Crystal  Symmetry  Case  Theory  Remark  Surface energy [J/m²]
MgHgBeS3  P3m1  (11-20) surface, 7.7 Å film  r2SCAN+rVV10  doubtful: it includes the strain energy of another functional's geometry  0.39
(11-20) Ge2Te3 surface  R-3m  4.1 Å film  SevenNet-l3i5 (machine-learned potential)  -  0.17
(110) AuOP2Y2 surface  C2/m  7.7 Å film  HSE06  doubtful: it includes the strain energy of another functional's geometry  1.15
(010) Ag2InMg8 surface  Imm2  21.3 Å film  MACE-MPA-0 (machine-learned potential)  -  0.67
gamma-CuI  F-43m  (110) surface, 8.4 Å film  r²SCAN  -  0.14
MnCoGe  Pnma  (010) surface, 7.4 Å film  HSE06  doubtful: it includes the strain energy of another functional's geometry  1.17
(001) Br2Cl2MgRb2 surface  I4/mmm  8.4 Å film  SevenNet-0+D3(BJ) (machine-learned potential)  -  0.17
BaMg5Pt2  Immm  (100) surface, 10.8 Å film  PET-OMat-S (machine-learned potential)  -  0.74
TlCl (thallium chloride)  Fm-3m  (001)-oriented surface, 9.5 Å film  LAK  doubtful: it includes the strain energy of another functional's geometry  0.15
(100) AgAlGa2La surface  I-4m2  6.4 Å film  r²SCAN  -  1.28
CaCuZnAl  R3m  (11-20) surface, 8.5 Å film  MS-PBEl  doubtful: it includes the strain energy of another functional's geometry  1.05
(110) Ba3Mg2 surface  P4/mmm  6.0 Å film  r²SCAN  -  0.38
(110) FeZn surface  P4/mmm  8.9 Å film  PBEsol  -  1.91
Ta2Nb  P-3m1  (10-10) surface, 12.0 Å film  PET-MAD-S 1.6 (machine-learned potential)  -  2.87
(11-20) CaGaPt surface  P-6m2  8.6 Å film  HISS  doubtful: it includes the strain energy of another functional's geometry  1.02
(100) Au2Cu surface  Pnma  8.3 Å film  WC  -  1.65